Simulation summary

OH-terminated α-cristobalite SiO2(101) bearing 4.9 single Si–OH groups per square nanometer, surface O atom (bonded to Si, and to Si of the adsorbate; 0.4 Å below the adsorbate-free surface's top heavy atom) beside the adsorbed product of the step O-H* + SiMe3Cl → O-SiMe2Cl* + CH4, at a coverage of 0.61/nm² by r2SCAN+rVV10 (remark: the product may have lower forms) => oxygen–silicon bond length 1.61 angstrom, surface–adsorbate O–Si bond length 1.63 angstrom